Simulation summary

The copper interstitial next to a lanthanum-on-aluminum substitution in corundum (Al$_2$O$_3$) (charge +3, spin 1, about C1 symmetry, nucleus: Cu with 6 O at 1.87 to 1.93 Å and 1 Al at 2.27 Å, part of the defect and with the most spin) was studied in hybrid DFT (HSE06) (remark: transition-metal guests' couplings missed their lab check; the orbital term is left out, and may be large), where its anisotropic part (A∥ − A$_{iso}$)/2 of the ⁶³Cu hyperfine interaction equals -9.72 MHz.